Sn₃Ca₄Te₇ (space group No. 166), temperature: 1000, phases: crystal by r2SCAN+rVV10 → AIMD crystal volume at 1000 K 34.29 Å³/atom